Simulation summary

crystal; case; theory; result
tetragonal (P42/nmc) ZrO2 co-doped with Al on 3.12% and Sc on 3.12% of the cation sites, with compensating vacancies on 1.56% of the O sites; unstressed, disorder represented by a single Zr30AlScO63 quasirandom cell; r2SCAN+rVV10; crystal volume per cation-sublattice site 33.29 Å3
polar orthorhombic (Pca21) HfO2 with La on 6.25% of the cation sites and Nb on 6.25% of the cation sites; stress-free, one quasi-random Hf28La2Nb2O64 cell, lowest unconstrained path found for polarization reversal in 32 formula units; r2SCAN+rVV10; "V_TS per cation 33.97 Å3; calculated band gap (at the transition state) 3.68 eV"